First-principles data

- TiZrCN [P4/mmm], (110) surface plane, 6.7 Å film: r²SCAN+rVV10 (remark: doubtful: it includes the strain energy of another functional's geometry) surface energy γ 1.61 J m-2
- NiCuAl [P3m1], neutral Ni-on-Al antisite, 27-atom cell, from the pure elements: r²SCAN ΔEf -0.40 eV
- gamma-aluminum hydride, (010) surface plane, 11.1 Å film: PBE slab thickness between the outermost nuclei 10.60 angstrom, closest atom–atom distance 1.607 angstrom
- PTaO4 [Cmmm]: RPBE computed Eg 0.00 eV
- SbFeO3 [R3c], Sn incorporated on the Sb sublattice, 1 in 6: WC (remark: doubtful) total magnetic moment per cell 0.121 Bohr magnetons, largest atomic spin magnetic moment 3.547 Bohr magnetons
- PtPdSi2 [Pmn2_1], (100) surface plane, 5.3 Å film: PBE work function Φ 4.69 eV
- YScInN3 [Cm]: r²SCAN computed maximum gap around the Fermi energy 1.424 eV, computed energy gap between occupied and unoccupied states 1.424 eV
- CoMnP2 [Pmn2_1], (010) surface plane, 10.2 Å film: PBEsol (remark: doubtful) electronic DOS in a window of about ±0.2 eV centered on the Fermi energy 0.852 states/eV per atom